- Ru(0001), with a quarter layer of O in hcp hollows (2×2), band of the antisymmetric deformation of CH3 bonded to N (mixed with the umbrella of CH3 bonded to N; the 3rd highest in wavenumber of 3 such; one mode per cell) at the reacting site after the step SiMe3(NMe2) → SiMe3* + NMe2*, 1.0 nm² cell: r2SCAN+rVV10 (remark: such values missed their lab check in r2SCAN+rVV10; the product may have lower forms) harmonic frequency 1342 cm⁻¹, harmonic wavenumber with deuterium substituted for hydrogen 972 cm⁻¹
- α-cristobalite SiO2(101) surface with 4.9 single silanol groups per nm², band of the bend of CH bonded to two C and Hf (mixed with the C-C stretch of CH bonded to two C and Hf; the 4th highest in wavenumber of 6 such; 2 modes per cell) at the reacting site before the step O-Hf(C5H5)(NMe2)(OH)* + H2O → O-Hf(C5H5)(OH)2* + HNMe2 (earlier: HfCp(NMe2)3 binds at O-H and loses NMe2 as HNMe2, then H2O replaces the grafted group's NMe2 with OH, releasing HNMe2), A_cell = 1.6 nm²: PBEsol (remark: such values missed their lab check in r2SCAN+rVV10) intensity-weighted ⟨ν̃_harm⟩ 1004 cm⁻¹